First-principles data

crystal & symmetry & case & theory & remark & result \\
\hline
gas-phase reaction [AgMe]2 → 2 AgMe & - & - & a collision-limit estimate on CCSD(T)//PBE0-D3(BJ) & not checked against measurements & log₁₀ of the upper-bound high-pressure-limit rate coefficient in s⁻¹ at 200 °C 7.0; log₁₀ of the upper-bound high-pressure-limit rate coefficient in s⁻¹ at 300 °C 8.5; log₁₀ of the upper-bound high-pressure-limit rate coefficient in s⁻¹ at 400 °C 9.6 \\
RuAl & Pm-3m, #221 & free-standing (110) nanofilm (thickness 0.42 nm), 2 ML thick & PBEsol on rescaled r2SCAN geometries & not checked against measurements & excess energy with respect to bulk at 0 K 1.007 eV atom⁻¹; excess energy per unit nominal surface area at 0 K 2.58 J/m² \\
one Co atom on free-standing pristine monolayer 1H-MoTe2 & - & where it lands & r2SCAN+rVV10 & this method missed its lab check & perpendicular distance from the mid-plane of the sheet 2.66 Å \\
H-covered GaN(000-1) & - & neutral O atom on N's site, H on three top atoms in four, 1.05 nm² cell & r2SCAN+rVV10 & this method missed its lab check; the polar slab has an unscreened field & segregation energy from the fifth atomic layer to the top atomic layer (a covered site) (negative if favourable) 0.89 eV; segregation energy from the fifth to the third atomic layer (negative if favorable) -0.03 eV \\
bare W(110) & - & C atom (in C2H6N; bonded to 3 H and N; one of 4 alike) of reacted Sn(NMe2)4 (split into C4H12N2Sn (on W) and 2 × C2H6N (on W)), coverage 0.88 per nm² & r2SCAN on r2SCAN+rVV10 geometries & other products may be lower & Bader effective charge of carbon in the ground state 0.41 e; atoms-in-molecules (AIM) charge on C with the core vacancy present and its charge counted -0.77 e; Bader electrons gained by the adsorbate upon core-hole creation (overestimates the charge transfer) 0.62; range of initial-state C 1s core-level shifts among like atoms (max − min) 0.20 eV \\
TiO2:Y,Mo (rutile, 2 Y_Ti + 1 Mo_Ti in 8 f.u.) & - & lowest-energy ordering found, stress-free Imm2 structure, ideal rutile setting with a ≤ b & r2SCAN+rVV10 & not checked against measurements; undoped rutile TiO2 comes out much too soft; includes local shifts around the defects & polar displacement parallel to a averaged over titanium sites 0.045 Å; average Ti polar off-centering along b 0.045 Å; average polar shift of Ti in the c direction 0.000 Å \\
alpha-Ge & - & pair made of a substitutional silicon dopant and a substitutional nitrogen dopant, -1 charge state, lattice parameters fixed at experimental values & r2SCAN & such values missed their lab check; one k-point can split like atoms by about 0.3 eV & initial-state Ge 2p BE shift vs. pristine bulk (one atom, 4.1 Å from defect center) -0.05 eV; initial-state Ge 2p BE shift vs. the perfect crystal (avg. of 2 atoms, 4.6 Å from defect center) -0.46 eV; initial-state Ge 2p BE shift vs. the perfect crystal (avg. of 2 atoms, 4.8 Å from defect center) 0.01 eV; initial-state Ge 2p BE shift vs. pristine bulk (one atom, 5.3 Å from defect center) -0.48 eV \\
L12 Pt3Ga & - & at the r2SCAN equilibrium geometry & PBEsol + Boltzmann transport with a constant mean free path & the same calculation in r2SCAN missed its lab check; the lattice has imaginary phonons at 295 K in one or more functionals & weak-field ordinary Hall coefficient at 295 K 2.01 ×10⁻¹⁰ m³/C \\
a-SiO2 with a surface OH coverage of 4.1 per nm² & - & 1,2,4-triazole adsorbed, supercell area of 1.45 nm² & optB88-vdW//r2SCAN+rVV10 & not checked against measurements; one patch of a glass that a learned potential made; the slab has a lower form & molecular E_ads, negative for exothermic adsorption -1.33 eV \\
monoclinic HfO2 & - & pair made of a nitrogen-on-oxygen substitution and an aluminum-on-hafnium substitution, charge +3, spin 1/2, on the O site with 3 Hf at a mean 2.08 Å, about C1 symmetry, nucleus: Hf with 7 O at 2.05 to 2.29 Å, 3.21 Å from the atom with the most spin & r2SCAN on HSE06 geometries & the isotropic part lacks core polarization & isotropic component of the ¹⁷⁷Hf hyperfine tensor 29.4 MHz; ¹⁷⁷Hf dipolar HFC A_dip (A∥ = A_iso + 2A_dip) 3.04 MHz \\
zinc-blende Si0.5Ge0.5 & - & pair made of a missing germanium atom and an antimony-on-silicon substitution, chemically ordered alloy, total spin moment of 0 μ_B in the -1 charge state and 1 μ_B in the -2 charge state & DD-r2SCAN & it has rearranged away from the named sites; the same atoms are lower as another defect; a lower electronic state was found; such values missed their lab check & vertical emission energy for radiative electron capture at charge state -1 0.26 eV; E_opt (vertical), electron photoionization to the conduction band from charge -2 0.54 eV; vertical luminescence energy for valence-band hole capture, initial defect charge -2 0.56 eV; vertical photoionization energy for hole emission from charge state -1 0.83 eV \\
gas-phase dissociation SnMe(NH2) → Sn(NH2) + CH3 & - & - & PBE0-D3(BJ)//ωB97X-D3(BJ) & not checked against measurements & dissociation energy at 0 K 2.40 eV \\
Mo(110) (clean surface) & - & reaction Hf(NMe2)4 → Hf(NMe2)3* + NMe2* (Hf(NMe2)4 = tetrakis(dimethylamido)hafnium) at a full inhibitor layer of aniline (bound by aniline → C6H6N* + ½ H2; 2.6 per nm²), 1.54 nm² slab cell, gas phase at 10 Pa & transition-state theory on optB88-vdW//r2SCAN+rVV10 & not checked against measurements; from a constrained structure, not a true saddle; with estimated vibrations & decadic logarithm of the rate coefficient in s⁻¹ for reaction out of the adsorbed state at 250 °C -21.5 \\
gas-phase reaction Al(CH2CHCH2)(CH3)2 → AlH(CH3)2 + CH2CCH2 & - & - & r2SCAN-D4//PBE0-D3(BJ) & the same calculation in ωB97M-V missed its lab check on main-group barriers; the saddle lies below the separated products; a bond opens before this saddle, over an unknown barrier & ΔH‡ at 298 K for one step 172.9 kJ mol⁻¹ \\
reduced-density amorphous InGaZnO4 (ρ = 5.53 g cm⁻³) & - & O atom (neighbours In at 2.03 Å (which has 5 O), In at 2.09 Å (6 O), In at 2.16 Å (4 O); 3.35 Å from the defect) at an O vacancy (charge 0; the missing O was bonded to 3 In and 1 Ga; nearest metals In at 1.7 Å, Ga at 1.8 Å, In at 2.4 Å, In at 2.6 Å and Zn at 3.3 Å) & r2SCAN & not checked against measurements; a learned potential made the glass; with the core hole its sign may differ & ΔEB(O 1s, initial state) with respect to the pristine-film O average -0.71 eV; initial-state O 1s core-level binding energy shift relative to the same atom in the defect-free structure -0.32 eV \\
Pca2_1 HfO2:Si (6.25% of cation sites) with the dopants placed in successive adjacent cation planes perpendicular to the polar phase's c axis & - & no applied stress, Hf30Si2O64 supercell, polarization reversed uniformly by way of the tetragonal phase & r2SCAN+rVV10 & this method missed its lab check; the tetragonal structure is distorted; real films switch at far lower fields & intrinsic Ec from the steepest slope of the path (forward) 11.8 MV/cm; intrinsic switching field from the maximum slope of the energy path, backward 11.2 MV/cm \\